aqueous HF + HCl etch step that breaks the Si-Ge bond of the SiGe model cluster Si(GeH<sub>3</sub>)(OH)<sub>2</sub>-GeH<sub>3</sub>, associative route in 1 M pre-associated etchant with 3 extra explicit solvent waters
functional: r2SCAN-D4/SMD//B3LYP-D4
remark: this method missed its lab check; the change with temperature is unreliable; ωB97M-V's barriers for Ge and SiGe are far above those from measured etch rates
log10 of the pseudo-first-order Eyring rate constant per bond in s⁻¹ at 80 °C and 1 mol/L preassociated etchant: 1.0

Si–O bond cleavage in Si(OH)<sub>3</sub>-OSi(OH)<sub>3</sub> (a cluster model of SiO<sub>2</sub>) by HF<sub>2</sub>⁻ in aqueous solution, no further explicit waters, etchant at 1 mol/L, associative path
functional: PBE0-D3(BJ)/SMD//B3LYP-D4
remark: this method missed its lab check; the change with temperature is unreliable; with so few waters the separated reactants lie too high, so the etchant seems too reactive
log10 k (Eyring, per bond, k in s⁻¹, 80 °C, 1 M etchant): 5.8

OH⁻-induced rupture of the Si–Si bond in the model SiGe cluster SiH(GeH<sub>3</sub>)<sub>2</sub>-SiH<sub>3</sub> in water, with 3 extra explicit water molecules and 1 M etchant, via an associative route
functional: LC-ωPBE-D3(BJ)/SMD//B3LYP-D4
remark: this method missed its lab check; the change with temperature is unreliable
log10 k (Eyring, per bond, k in s⁻¹, 80 °C, 1 M etchant): -0.8

the aqueous cleavage of the Hf-N bond of Hf(OH)3-NH2 (a cluster model of the oxidised surface of a nitride of Hf) by HF with H3O⁺, 3 further explicit waters, etchant at 1 mol/L, its parts already together, a path on which the metal first binds the new group
functional: PBE0-D3(BJ)/SMD//B3LYP-D4
remark: this method missed its lab check; the change with temperature is unreliable; the metal has fewer neighbors than in many solids, so may react far more easily than its film; the metal may hold too few waters; ωB97M-V's barriers on metals are below measured ones
log10 of the pseudo-first-order Eyring rate constant per bond in s⁻¹ at 80 °C and 1 mol/L preassociated etchant: 5.5

Si–O hydrolysis (cluster: Si(OH)<sub>3</sub>-OSi(OH)<sub>3</sub>, model for: SiO<sub>2</sub>, reagent and solvent: water), 1 further explicit water, in pure water, associative path
functional: PBE0-D3(BJ)/SMD//B3LYP-D4
remark: this method missed its lab check; the change with temperature is unreliable
log10 of the Eyring rate constant per bond (s⁻¹) in pure water at 80 °C: -4.1
log10 of the Eyring rate constant per bond (s⁻¹) in pure water at 160 °C: -2.7

Si–Si bond rupture on H₂O attack in aqueous medium (silicon represented by the cluster SiHF<sub>2</sub>–SiH<sub>3</sub>), associative route in pure H₂O, 3 explicit waters in addition to the reactants
functional: DLPNO-CCSD(T)/CBS//B3LYP-D4 plus ωB97M-V/SMD solvation
remark: this method missed its lab check; the change with temperature is unreliable
log10 of the Eyring rate constant per bond (s⁻¹) in pure water at 80 °C: -3.3
log10 of the Eyring rate constant per bond (s⁻¹) in pure water at 160 °C: -1.8

the aqueous cleavage of the Si-H bond of Si-H on the dimer of a nine-atom cage cut from Si(100) and capped with H (a cluster model of silicon) by F⁻, 3 further explicit waters, etchant at 1 mol/L, associative path
functional: r2SCAN-D4/SMD//B3LYP-D4
remark: this method missed its lab check; the change with temperature is unreliable; B3LYP-D4 and ωB97M-V disagree, so the saddle may be misplaced; a lower path may exist
log10 k (Eyring, per bond, k in s⁻¹, 80 °C, 1 M etchant): -8.4

H<sub>2</sub>SO<sub>4</sub>-induced Si–O bond scission in Si(CH<sub>3</sub>)<sub>3</sub>–OSiH<sub>3</sub> (low-k OSG cluster model) in water, extra explicit H2O: 3, etchant: 1 mol/L, preassociated, pathway: direct, no adduct
functional: r2SCAN-D4/SMD//B3LYP-D4
remark: this method missed its lab check; the change with temperature is unreliable
log10 of the pseudo-first-order Eyring rate constant per bond in s⁻¹ at 80 °C and 1 mol/L preassociated etchant: -3.3
log10 of the pseudo-first-order Eyring rate constant per bond in s⁻¹ at 160 °C and 1 mol/L preassociated etchant: -1.8

Ti-O hydrolysis step in acidic wet etching of TiO<sub>2</sub> (modeled by the Ti(OH)<sub>2</sub>F-OTi(OH)<sub>3</sub> cluster) with aqueous H<sub>3</sub>O⁺, 3 extra explicit H2O, [etchant] = 1 M, hydrolysis pathway
functional: LC-ωPBE-D3(BJ)/SMD//B3LYP-D4
remark: this method missed its lab check; the change with temperature is unreliable; the metal has fewer neighbors than in many solids, so may react far more easily than its film; the metal may hold too few waters; ωB97M-V's barriers on metals are below measured ones; forms with a further bridge, which can be much lower, were left out
log10 k (Eyring, per bond, k in s⁻¹, 80 °C, 1 M etchant): 5.8
log10 k (Eyring, per bond, k in s⁻¹, 160 °C, 1 M etchant): 5.0

aqueous oxidation of the Si-Si bond of SiH3-SiH3 (a cluster model of silicon) by H2SO5, 1 mol dm⁻³ preassociated etchant, 3 further water molecules treated explicitly, oxidation in one elementary step
functional: r2SCAN-D4/SMD//B3LYP-D4
remark: this method missed its lab check; the change with temperature is unreliable
log10 of the pseudo-first-order Eyring rate constant per bond in s⁻¹ at 80 °C and 1 mol/L preassociated etchant: -0.6
log10 of the pseudo-first-order Eyring rate constant per bond in s⁻¹ at 130 °C and 1 mol/L preassociated etchant: 0.1

the aqueous cleavage of the Si-N bond of Si(OSiH3)2(OH)-NHSiH3 (a cluster model of silicon oxynitride) by OH⁻, 3 further explicit waters, etchant at 1 mol/L, associative path
functional: PBE0-D3(BJ)/SMD//B3LYP-D4
remark: this method missed its lab check; the change with temperature is unreliable; ωB97M-V's Si-N barriers are far below those from measured etch rates
log10 k (Eyring, per bond, k in s⁻¹, 80 °C, 1 M etchant): 4.9

the aqueous cleavage of the Ge-Si bond of Ge(OSiH3)2(SiH3)-SiH3 (a cluster model of SiGe under its native oxide) by OH⁻, 3 further explicit waters, etchant at 1 mol/L, associative path
functional: PBE0-D3(BJ)/SMD//B3LYP-D4
remark: this method missed its lab check; the change with temperature is unreliable; rough, as its top isn't a saddle; ωB97M-V's barriers for Ge and SiGe are far above those from measured etch rates
log10 k (Eyring, per bond, k in s⁻¹, 80 °C, 1 M etchant): 0.3

Si-O bond breaking by HF(aq) in a cluster model of HSQ (SiH<sub>3</sub>-OSiH<sub>3</sub>), with 3 extra explicit water molecules and 1 M etchant, via an associative route
functional: ωB97M-V/C-PCM//B3LYP-D4
remark: this method missed its lab check; the change with temperature is unreliable
log10 k (Eyring, per bond, k in s⁻¹, 80 °C, 1 M etchant): 2.2

rupture of the Si–Br bond of the post-halogen-etch silicon model cluster Si(SiH<sub>3</sub>)<sub>3</sub>–Br by HF(aq), with 2 extra explicit water molecules and 1 M etchant, via an associative route
functional: ωB97M-V/C-PCM//B3LYP-D4
remark: this method missed its lab check; the change with temperature is unreliable
log10 k (Eyring, per bond, k in s⁻¹, 80 °C, 1 M etchant): 2.7

GeH(SiH<sub>3</sub>)F-SiH<sub>3</sub> + HO<sub>2</sub>⁻ reaction in aqueous solution (Ge–Si bond oxidation, SiGe cluster model), 3 more waters included explicitly, 1 mol dm⁻³ etchant, oxidation proceeds stepwise
functional: r2SCAN-D4/SMD//B3LYP-D4
remark: this method missed its lab check; the change with temperature is unreliable; ωB97M-V's barriers for Ge and SiGe are far above those from measured etch rates
log10 k (Eyring, per bond, k in s⁻¹, 80 °C, 1 M etchant): 7.1

the aqueous cleavage of the Si-O bond of Si(OH)3-OAs(OH)2 (a cluster model of arsenic-doped oxide) by H3PO4, 3 further explicit waters, etchant at 1 mol/L, associative path
functional: ωB97M-V/C-PCM//B3LYP-D4
remark: this method missed its lab check; the change with temperature is unreliable
log10 k (Eyring, per bond, k in s⁻¹, 80 °C, 1 M etchant): 1.5
log10 k (Eyring, per bond, k in s⁻¹, 160 °C, 1 M etchant): 1.3

the aqueous cleavage of the Si-N bond of Si(OH)3-NH2 (a cluster model of silicon nitride) by water, 1 further explicit water, in pure water, associative path
functional: PBE0-D3(BJ)/SMD//B3LYP-D4
remark: this method missed its lab check; the change with temperature is unreliable; ωB97M-V's Si-N barriers are far below those from measured etch rates
log10 of the Eyring rate constant per bond (s⁻¹) in pure water at 80 °C: 2.7
log10 of the Eyring rate constant per bond (s⁻¹) in pure water at 160 °C: 3.0

Si–Ge bond cleavage by aqueous OH⁻ in Si(OSiH<sub>3</sub>)<sub>3</sub>-GeH<sub>3</sub> (a cluster model of SiGe beneath its native oxide), with 3 extra explicit water molecules and 1 M etchant, via an associative route
functional: r2SCAN-D4/SMD//B3LYP-D4
remark: this method missed its lab check; the change with temperature is unreliable; ωB97M-V's barriers for Ge and SiGe are far above those from measured etch rates
log10 k (Eyring, per bond, k in s⁻¹, 80 °C, 1 M etchant): 4.9

hydrolytic Si–N scission mediated by aqueous H<sub>2</sub>SO<sub>4</sub> in a Si(NHSiH<sub>3</sub>)<sub>2</sub>(OH)-NHSiH<sub>3</sub> cluster representing silicon nitride, associative route in 1 M pre-associated etchant with 3 extra explicit solvent waters
functional: r2SCAN-D4/SMD//B3LYP-D4
remark: this method missed its lab check; the change with temperature is unreliable; ωB97M-V's Si-N barriers are far below those from measured etch rates
log10 of the pseudo-first-order Eyring rate constant per bond in s⁻¹ at 80 °C and 1 mol/L preassociated etchant: 5.9
log10 of the pseudo-first-order Eyring rate constant per bond in s⁻¹ at 160 °C and 1 mol/L preassociated etchant: 5.6

the aqueous cleavage of the Si-H bond of SiH(SiH3)2-H (a cluster model of silicon) by HF2⁻, 4 further explicit waters, etchant at 1 mol/L, associative path
functional: DLPNO-CCSD(T)/CBS//B3LYP-D4 plus ωB97M-V/SMD solvation
remark: this method missed its lab check; the change with temperature is unreliable
log10 k (Eyring, per bond, k in s⁻¹, 80 °C, 1 M etchant): -2.2

aqueous cleavage of the B-O bond of B(OH)2-OSi(OH)3 (a cluster model of borosilicate glass) by HF with acetic acid, associative route in 1 M pre-associated etchant with 3 extra explicit solvent waters
functional: LC-ωPBE-D3(BJ)/SMD//B3LYP-D4
remark: this method missed its lab check; the change with temperature is unreliable
log10 of the pseudo-first-order Eyring rate constant per bond in s⁻¹ at 80 °C and 1 mol/L preassociated etchant: 4.7

Si-N cleavage reaction in silicon nitride wet etching by aqueous OH⁻ (model cluster Si(OH)<sub>2</sub>F-NHSiH<sub>3</sub>), with 3 extra explicit water molecules and 1 M etchant, via an associative route
functional: r2SCAN-D4/SMD//B3LYP-D4
remark: this method missed its lab check; the change with temperature is unreliable; ωB97M-V's Si-N barriers are far below those from measured etch rates
log10 k (Eyring, per bond, k in s⁻¹, 80 °C, 1 M etchant): 5.3

the aqueous cleavage of the Si-O bond of SiF3-OSi(OH)3 (a cluster model of SiO2) by NH2O⁻, 3 further explicit waters, etchant at 1 mol/L, associative path
functional: r2SCAN-D4/SMD//B3LYP-D4
remark: this method missed its lab check; the change with temperature is unreliable
log10 k (Eyring, per bond, k in s⁻¹, 80 °C, 1 M etchant): 5.1

aqueous oxidation of the Si-Si bond of Si(SiH3)(PH2)(OH)-SiH3 (a cluster model of silicon with phosphorus) by HO2⁻, 3 more waters included explicitly, 1 mol dm⁻³ etchant, oxidation proceeds stepwise
functional: r2SCAN-D4/SMD//B3LYP-D4
remark: this method missed its lab check; the change with temperature is unreliable
log10 k (Eyring, per bond, k in s⁻¹, 80 °C, 1 M etchant): 6.9

acid-assisted Si–Br hydrolysis of SiH<sub>3</sub>-Br in water (acid: H<sub>3</sub>O⁺), with 3 extra explicit water molecules and 1 M etchant, via an associative route
functional: ωB97M-V/C-PCM//B3LYP-D4
remark: this method missed its lab check; the change with temperature is unreliable; rough, as its top isn't a saddle; probably too high, as the hydronium must stay beside the bond
log10 k (Eyring, per bond, k in s⁻¹, 80 °C, 1 M etchant): 2.1
log10 k (Eyring, per bond, k in s⁻¹, 160 °C, 1 M etchant): 2.5

Si-O bond breaking by HF(aq) in SiO<sub>2</sub> modeled as a Si(OH)<sub>3</sub>-OSiH<sub>3</sub> cluster, with 6 extra explicit water molecules and 1 M etchant, via an associative route
functional: PBE0-D3(BJ)/SMD//B3LYP-D4
remark: this method missed its lab check; the change with temperature is unreliable
log10 k (Eyring, per bond, k in s⁻¹, 80 °C, 1 M etchant): 2.2

rupture of the silicon–carbon bond of the low-k organosilicate model compound SiF<sub>3</sub>-CH<sub>3</sub> by the F⁻ anion in an aqueous medium, with 3 extra explicit water molecules and 1 M etchant, via an associative route
functional: DLPNO-CCSD(T)/CBS//B3LYP-D4 plus ωB97M-V/SMD solvation
remark: this method missed its lab check; the change with temperature is unreliable
log10 k (Eyring, per bond, k in s⁻¹, 80 °C, 1 M etchant): -8.7

the aqueous cleavage of the Sn-O bond of Sn(CH3)(OH)2-OSn(OH)2CH3 (a cluster model of a tin-oxo resist) by water, 3 further explicit waters, in pure water, hydrolysis
functional: LC-ωPBE-D3(BJ)/SMD//B3LYP-D4
remark: this method missed its lab check; the change with temperature is unreliable; the metal has fewer neighbors than in many solids, so may react far more easily than its film; the metal may hold too few waters; ωB97M-V's barriers on metals are below measured ones; forms with a further bridge, which can be much lower, were left out
log10 of the Eyring rate constant per bond (s⁻¹) in pure water at 80 °C: 8.3
log10 of the Eyring rate constant per bond (s⁻¹) in pure water at 160 °C: 7.5

Si(OH)<sub>3</sub>-SiH<sub>3</sub> + HO<sub>2</sub>⁻ reaction in water (Si–Si bond oxidation, silicon cluster model), 6 more waters included explicitly, 1 mol dm⁻³ etchant, oxidation proceeds stepwise
functional: r2SCAN-D4/SMD//B3LYP-D4
remark: this method missed its lab check; the change with temperature is unreliable
log10 k (Eyring, per bond, k in s⁻¹, 80 °C, 1 M etchant): 7.9

the aqueous cleavage of the Si-O bond of Si(OH)2-O in the ring Si(OH)2O(SiH2O) (a cluster model of strained SiO2) by HF with H3O⁺, 3 further explicit waters, etchant at 1 mol/L, its parts already together, associative path
functional: r2SCAN-D4/SMD//B3LYP-D4
remark: this method missed its lab check; the change with temperature is unreliable
log10 of the pseudo-first-order Eyring rate constant per bond in s⁻¹ at 80 °C and 1 mol/L preassociated etchant: 6.5

hydrolysis of the Si–H bond of the silicon cluster model Si(SiH<sub>3</sub>)F<sub>2</sub>-H in water, associative route in pure H₂O, 3 explicit waters in addition to the reactants
functional: ωB97M-V/C-PCM//B3LYP-D4
remark: this method missed its lab check; the change with temperature is unreliable
log10 of the Eyring rate constant per bond (s⁻¹) in pure water at 80 °C: 1.2
log10 of the Eyring rate constant per bond (s⁻¹) in pure water at 160 °C: 1.9

Si-C bond-breaking step in wet etching of low-k SiCOH (modeled by the SiF<sub>3</sub>-CH<sub>3</sub> cluster) by aqueous OH⁻, with 2 extra explicit water molecules and 1 M etchant, via an associative route
functional: PBE0-D3(BJ)/SMD//B3LYP-D4
remark: this method missed its lab check; the change with temperature is unreliable
log10 k (Eyring, per bond, k in s⁻¹, 80 °C, 1 M etchant): -7.8